Calculated properties

gas-phase dissociative electron attachment e⁻ + SnF(hmds) → SnF⁻ + hmds, hmds: bis(trimethylsilyl)amido / PBE0-D3(BJ)//ωB97X-D3(BJ) (remark: not checked against measurements) / thermochemical threshold energy at 0 K 2.32 eV
gas-phase ion-pair formation e⁻ + Ni(allyl)2 → Ni(allyl)⁺ + allyl⁻ + e⁻ / CCSD(T)//ωB97X-D3(BJ) (remark: not checked against measurements; some of this molecule's thresholds have a large triples correction) / thermochemical threshold energy at 0 K 9.79 eV
gas-phase ion-pair formation e⁻ + PdCl2(tmeda) → PdCl(tmeda)⁺ + Cl⁻ + e⁻, tmeda: tetramethylethylenediamine / PBE0-D3(BJ)//ωB97X-D3(BJ) (remark: not checked against measurements) / thermochemical threshold energy at 0 K 6.10 eV
ion-pair production in the gas phase (e + ZrF₄(NH₃) → ZrF₃(NH₃)⁺ + F⁻ + e) / CCSD(T)//ωB97X-D3(BJ) (remark: not checked against measurements) / thermochemical threshold energy at 0 K 9.48 eV